Calculated properties

Task: estimate the SevenNet-l3i5 (machine-learned potential) result for TaVMn [#74].
Answer: min. optical phonon freq. at Γ (imag. as negative) 108.4 cm-1

Task: estimate the PBEsol+D3(BJ) result for CuGaSiTe4 [#82].
Answer: min. optical phonon freq. at Γ (imag. as negative) 60.06 cm-1

Task: estimate the DFT-HSE06 result for V2CSb [P63/mmc].
Answer: min. optical phonon freq. at Γ (imag. as negative) 65.45 cm-1

Q: What does PET-OMat-S (machine-learned potential) give for GeV2C2Sn [#119]?
A: The min. optical phonon freq. at Γ (imag. as negative) is -36.28 cm-1.

Q: What does N12 give for LiBa2CuO4 [#123]?
A: The min. optical phonon freq. at Γ (imag. as negative) is 74.30 cm-1.

Task: estimate the DFT-PBEsol result for Cu2CaSiSSe3 [#8].
Answer: min. optical phonon freq. at Γ (imag. as negative) 32.53 cm-1

Task: estimate the PET-OMat-S (machine-learned potential) result for SnSi8C [R3m].
Answer: min. optical phonon freq. at Γ (imag. as negative) 28.27 cm-1

Q: What does MACE-MPA-0 (machine-learned potential) give for Cd6STe5 [#12]?
A: The min. optical phonon freq. at Γ (imag. as negative) is -95.43 cm-1.

Task: estimate the DFT-PBEsol result for Ca5PdAu4 [#123].
Answer: min. optical phonon freq. at Γ (imag. as negative) 31.32 cm-1

Task: estimate the EAM (force field) result for Cu3Co2PtNi2 [#69].
Answer: min. optical phonon freq. at Γ (imag. as negative) 92.90 cm-1

Task: estimate the EAM (force field) result for Pt3PdNi4 [#25].
Answer: min. optical phonon freq. at Γ (imag. as negative) 41.15 cm-1

Task: estimate the MACE-MPA-0 (machine-learned potential) result for TaWIr6 [#187].
Answer: min. optical phonon freq. at Γ (imag. as negative) 101.7 cm-1